First-principles data

clean RuAl(110) surface with an adsorbed Nb_6 cluster, lowest-energy flat-lying configuration; GGA-PBEsol; minimum Nb–Nb distance within the cluster 2.53 Å; shortest distance to a surface Ru atom 2.32 Å; Bader charge transfer from the cluster to the support (positive when the cluster loses electrons) 1.47 e; Hirshfeld net spin population N↑ − N↓ of the cluster 0.0 μB; metal–support adhesion energy of the whole cluster, with the free cluster held in its adsorbed shape (positive if bound) 22.53 eV
a 2-atom Nb cluster on bare GaN(10-10), lowest flat-lying form; r²SCAN+rVV10; minimum Nb–Nb distance within the cluster 2.38 Å; shortest distance to a surface N atom 1.94 Å; Bader charge transfer from the cluster to the support (positive when the cluster loses electrons) 1.34 e; Hirshfeld net spin population N↑ − N↓ of the cluster 0.0 μB; metal–support adhesion energy of the whole cluster, with the free cluster held in its adsorbed shape (positive if bound) 6.62 eV